[r2SCAN with half a core hole] amorphous In-Zn oxide (In:Zn = 1:3), O atom (neighbours Zn at 1.96 Å (which has 4 O), Zn at 2.00 Å (5 O), In at 2.10 Å (5 O), In at 2.47 Å (6 O)), defect-free, quenched sample 7, 1 eV broadening, energy scale calibrated to ZnO's measured peak (remark: such values missed their lab check; a learned potential made the glass): E_onset (O K-edge, σ = 0.25 Mb) = 531.66 eV, intensity-weighted mean energy of the O K-edge absorption (528–548 eV) = 538.35 eV, O K-edge XAS peak position (1st of 3 peaks) = 533.9 eV, hν at the 2nd of 3 O K-edge absorption maxima = 536.9 eV, energy of the 3rd of 3 peaks in the O K-edge XAS spectrum = 543.4 eV
[r2SCAN with half a core hole] a-InGaZnO4 (cooling rate 270 K/ps), O atom (neighbours Zn at 1.96 Å (which has 4 O), In at 2.10 Å (4 O), In at 2.24 Å (6 O), In at 2.37 Å (6 O)), defect-free, quenched sample 6, 1 eV broadening, energy scale calibrated to ZnO's measured peak (remark: such values missed their lab check; a learned potential made the glass): E_onset (O K-edge, σ = 0.25 Mb) = 531.43 eV, intensity-weighted mean energy of the O K-edge absorption (528–548 eV) = 538.23 eV, O K-edge XAS peak position (1st of 2 peaks) = 534.7 eV, hν at the 2nd of 2 O K-edge absorption maxima = 536.9 eV
[LAK with a full core hole on r2SCAN geometries] amorphous mixed oxide of indium, gallium and zinc in the atomic proportions 1:4:1, O atom (neighbours Ga at 1.86 Å (which has 5 O), Ga at 1.88 Å (5 O), Ga at 1.91 Å (5 O)), defect-free, quenched sample 7, 1 eV broadening, energy scale calibrated to ZnO's measured peak (remark: such values missed their lab check; a learned potential made the glass): E_onset (O K-edge, σ = 0.25 Mb) = 532.65 eV, intensity-weighted mean energy of the O K-edge absorption (528–548 eV) = 539.14 eV, O K-edge XAS peak position (1st of 2 peaks) = 535.1 eV, hν at the 2nd of 2 O K-edge absorption maxima = 539.4 eV
[r2SCAN with a full core hole] a-GaZnO (Ga:Zn = 1:1), O atom (neighbours Ga at 1.81 Å (which has 4 O), Ga at 1.84 Å (4 O), Zn at 2.16 Å (4 O)), defect-free, quenched sample 1, 1 eV broadening, energy scale calibrated to ZnO's measured peak (remark: such values missed their lab check; a learned potential made the glass): E_onset (O K-edge, σ = 0.25 Mb) = 532.19 eV, intensity-weighted mean energy of the O K-edge absorption (528–548 eV) = 538.65 eV, O K-edge XAS peak position (1st of 4 peaks) = 534.8 eV, hν at the 2nd of 4 O K-edge absorption maxima = 537.1 eV, energy of the 3rd of 4 peaks in the O K-edge XAS spectrum = 544.7 eV, oxygen K-edge absorption peak energy (4th of 4 peaks) = 547.1 eV
[r2SCAN with a full core hole] amorphous mixed oxide of indium, gallium and zinc in the atomic proportions 1:3:6, O atom (neighbours Ga at 1.83 Å (which has 4 O), Zn at 1.93 Å (4 O), Zn at 1.93 Å (4 O)), defect-free, quenched sample 7, 1 eV broadening, energy scale calibrated to ZnO's measured peak (remark: such values missed their lab check; a learned potential made the glass): E_onset (O K-edge, σ = 0.25 Mb) = 532.20 eV, intensity-weighted mean energy of the O K-edge absorption (528–548 eV) = 538.67 eV, O K-edge XAS peak position (1st of 2 peaks) = 534.1 eV, hν at the 2nd of 2 O K-edge absorption maxima = 537.3 eV
[r2SCAN with a full core hole] amorphous Ga2O3, O atom (neighbours Ga at 1.81 Å (which has 4 O), Ga at 1.82 Å (5 O), Ga at 2.09 Å (6 O)), defect-free, quenched sample 8, 1 eV broadening, energy scale calibrated to ZnO's measured peak (remark: such values missed their lab check; a learned potential made the glass): E_onset (O K-edge, σ = 0.25 Mb) = 532.51 eV, intensity-weighted mean energy of the O K-edge absorption (528–548 eV) = 539.10 eV, O K-edge XAS peak position (1st of 3 peaks) = 534.7 eV, hν at the 2nd of 3 O K-edge absorption maxima = 539.9 eV, energy of the 3rd of 3 peaks in the O K-edge XAS spectrum = 543.4 eV
[r2SCAN with half a core hole] amorphous mixed oxide of indium, gallium and zinc in the atomic proportions 2:1:3, O atom (neighbours Ga at 1.93 Å (which has 4 O), Zn at 1.95 Å (4 O), Zn at 2.07 Å (4 O), In at 2.38 Å (6 O)), defect-free, quenched sample 6, rearranged to a lower form, 1 eV broadening, energy scale calibrated to ZnO's measured peak (remark: such values missed their lab check; a learned potential made the glass): E_onset (O K-edge, σ = 0.25 Mb) = 532.30 eV, intensity-weighted mean energy of the O K-edge absorption (528–548 eV) = 538.36 eV, O K-edge XAS peak position (1st of 4 peaks) = 534.6 eV, hν at the 2nd of 4 O K-edge absorption maxima = 537.3 eV, energy of the 3rd of 4 peaks in the O K-edge XAS spectrum = 543.4 eV, oxygen K-edge absorption peak energy (4th of 4 peaks) = 546.7 eV
[r2SCAN with a full core hole] amorphous In-Zn oxide (In:Zn = 1:2), O atom (neighbours In at 2.05 Å (which has 4 O), In at 2.20 Å (6 O), In at 2.45 Å (6 O), In at 2.49 Å (6 O); 2.19 Å from the defect) at an O vacancy (charge +2; the missing O was bonded to 2 In and 2 Zn; nearest metals In at 2.2 Å, Zn at 2.2 Å, In at 2.3 Å, Zn at 2.8 Å and Zn at 3.4 Å), 1 eV broadening, energy scale calibrated to ZnO's measured peak (remark: such values missed their lab check; a learned potential made the glass): E_onset (O K-edge, σ = 0.25 Mb) = 530.34 eV, intensity-weighted mean energy of the O K-edge absorption (528–548 eV) = 537.92 eV, O K-edge XAS peak position (1st of 2 peaks) = 533.0 eV, hν at the 2nd of 2 O K-edge absorption maxima = 538.3 eV
[r2SCAN with a full core hole] amorphous Ga-Zn oxide (Ga:Zn = 2:1), O atom (neighbours Ga at 1.85 Å (which has 5 O), Ga at 1.86 Å (5 O), Zn at 1.87 Å (4 O)), defect-free, quenched sample 2, 1 eV broadening, energy scale calibrated to ZnO's measured peak (remark: such values missed their lab check; a learned potential made the glass): E_onset (O K-edge, σ = 0.25 Mb) = 532.65 eV, intensity-weighted mean energy of the O K-edge absorption (528–548 eV) = 539.12 eV, O K-edge XAS peak position (1st of 3 peaks) = 535.4 eV, hν at the 2nd of 3 O K-edge absorption maxima = 541.4 eV, energy of the 3rd of 3 peaks in the O K-edge XAS spectrum = 546.9 eV